Computed values

Formula & Symmetry & System & Theory & Remark & Result \\
\hline
amorphous In-Zn oxide (In:Zn = 1:1) & - & O atom (bonded to 2 In and 1 Zn; 2.46 Å from the defect) at interstitial H (charge +1; as a hydroxyl; nearest metals Zn at 2.3 Å, Zn at 2.5 Å, In at 2.7 Å, Zn at 2.7 Å and In at 2.9 Å) & r2SCAN & such values missed their lab check; a learned potential made the glass; includes a lasting rearrangement of the glass & ¹⁷O C_Q 5.26 MHz; quadrupolar asymmetry 0.55 \\
gas-phase reaction MoH2Cp2 + Si(OH)(OSiH3)3 → MoH(OSi(OSiH3)3)Cp2 + H2 & - & second reactant: a molecular model of a lone silanol; surface modeled: silica & ωB97X-D3(BJ) & - & reaction entropy change ΔS at 298 K and a pressure of 1 bar -100.0 J/(mol K); ΔZPE_rxn -13.4 kJ/mol \\
an isolated pair of neutral Cd and Os atoms & - & lowest electronic state found, relative to the separate atoms & scalar-relativistic Hartree-Fock & not checked against measurements; lacks spin-orbit coupling, which matters here & E_int at R = 1.1 Å 178.5 eV; E_int at R = 1.2 Å 118.2 eV; E_int at R = 1.3 Å 79.23 eV; E_int at R = 1.4 Å 53.96 eV; E_int at R = 1.5 Å 37.47 eV; E_int at R = 1.6 Å 25.93 eV \\
gas-phase reaction CH3N(CH3)CH2CHNCH3 → CH3NCHCH2 + N(CH3)2 & - & - & r²SCAN+rVV10//PBE0-D3(BJ) & not checked against measurements & molar reaction enthalpy at 298 K 236.6 kJ/mol \\
reaction H2* + F* → HF* + H* on Ir(111) & - & - & optB88-vdW//rev-vdW-DF2 & the same calculation in rev-vdW-DF2 missed its lab check; a stray imaginary mode, so a lower structure may lie near; no saddle was found on the path & energy of the highest point on the proposed path relative to the reactants adsorbed separately 0.00 eV \\
amorphous HfSiO4 & - & one N2 molecule, at one cell's lowest site, centred 3.1 Å from the nearest atom of the undisturbed glass, closest contact N to Hf 2.71 Å & r²SCAN+rVV10 & not checked against measurements; a learned potential made the glass; bonds of the glass change & solution energy E_sol (gas-phase reference, negative = bound) -0.48 eV; zero-point energy correction to the solution energy 0.04 eV \\
TaN & P-6m2 & Ni on Ta's site, rich limits set by the pure elements or spontaneous vacancies, ignoring other compounds & optB86b-vdW on r²SCAN geometries & not checked against measurements & E_sol(Ni), Ta-rich, μ_Ni = E_bulk(Ni) 3.42 eV; E_sol(Ni), N-rich, μ_Ni = E_bulk(Ni) 0.75 eV \\
solution-phase reaction HF + In(OH)2(OIn(OH)2(H2O))(H2O) → InF(OH)2(H2O) + In(OH)3(H2O) (H2O solvent) & - & undissociated species, c = 1 mol/L, pure H2O as implicit solvent only & r²SCAN-D4/SMD//B3LYP-D4 & checked against only a few measurements; the continuum hydrates HF too weakly & ΔrG(25 °C) -6.1 kJ/mol \\
electron-impact ion-pair formation from gas-phase Ir(CO) giving CO⁺ + Ir⁻ & - & - & B2GP-PLYP-D3(BJ)//ωB97X-D3(BJ) & not checked against measurements & thermodynamic energy threshold E_thr at 0 K 15.45 eV \\
dissociative electron attachment to gas-phase RuF(NH2) yielding Ru(NH2)⁻ + F & - & - & CCSD(T)//ωB97X-D3(BJ) & not checked against measurements; a ground state's spin is unsure & thermodynamic energy threshold E_thr at 0 K 4.21 eV \\
ZrAu3 & Pmmn & cell chosen so that a < b & TASK & not checked against measurements & ballistic-limit conductance per cross-sectional area, current crossing the (001) plane 0.416 ×10¹⁵ S/m²; ballistic-limit conductance per cross-sectional area, current crossing the (100) plane 0.490 ×10¹⁵ S/m²; ballistic-limit conductance per cross-sectional area, current crossing the (010) plane 0.709 ×10¹⁵ S/m²; ballistic-limit conductance per cross-sectional area, current crossing the (110) plane 0.557 ×10¹⁵ S/m²; ballistic-limit conductance per cross-sectional area, current crossing the (101) plane 0.484 ×10¹⁵ S/m²; ballistic-limit conductance per cross-sectional area, current crossing the (011) plane 0.561 ×10¹⁵ S/m² \\
aqueous-phase process H2SO4 + Si(OH)(OSiH3)3 → H2O + Si(OSiH3)3(OS(O)2(OH)) & - & undissociated species, c = 1 mol/L, pure H2O as implicit solvent only & r²SCAN-D4/SMD//B3LYP-D4 & checked against only a few measurements & ΔrG(25 °C) 20.7 kJ/mol \\